DFT results

Mg2ZrTiO6 [P4/mmm] was studied in HSE, where its computed VBM–CBM gap equals 1.97 eV.
monoclinic ordered GaP0.625As0.375 [Pm, No. 6] was studied in GGA-PBEsol (remark: doubtful: it includes the strain energy of another functional's geometry), where its heat of formation equals -0.34 eV/atom.
Within MS2, tetragonal Br3Li6N [I4/m, No. 87] (relaxed from the Cm phase) (remark: doubtful: it includes the strain energy of another functional's geometry) is found to have a heat of formation of -1.14 eV/atom.
rhombohedral Nb3O13Pt4V [R3m, No. 160] was studied in r²SCAN, where its magnetization M equals 0.10 μB per atom.
Within GGA-PBE, Sr2NbTiO6 [P4/mmm] (+1.6% uniaxial strain along [001]) is found to have a mean transverse normal strain of -0.325 %.
Within GGA-PBEsol, M'-O4TaY (+2.4% (001) biaxial strain, out-of-plane dimension fixed) is found to have a directional harmonic mean hole mass ⟨1/m_h*⟩⁻¹ of 2.250 m_e, an energy difference ΔE with respect to the unstrained lattice of 13.12 meV atom⁻¹ and an average in-plane stress (tensile positive) of 7.058 GPa.
Within GGA-PBE, tetragonal ordered Hf0.25Zr0.75N [P4/mmm, No. 123] is found to have a lattice parameter a of 3.241 Å, a unit-cell edge length c of 9.156 Å, a mass density of 8.776 g/cc, an average distance from each atom to its closest neighbor of 2.273 Å, a minimum first-shell coordination distance d_min of Hf of 2.257 Å and a maximum first-shell bond length around hafnium of 2.292 Å.
orthorhombic IrMoO5 [Amm2, No. 38] (-1.6% biaxial strain parallel to (001)) was studied in LAK, where its computed VBM–CBM gap equals 0.00 eV.